First-principles data

Q: What does DFT (PBEsol) give for InAlN2 in R3m (+3% biaxial strain in the (0001) plane)?
A: The mean electron mass is 0.11 m_e.